formula; space group; functional; mean Li–neighbor distance (10 nearest neighbors) [angstrom]
orthorhombic NaLiBeS2; Ima2; r2SCAN; 2.912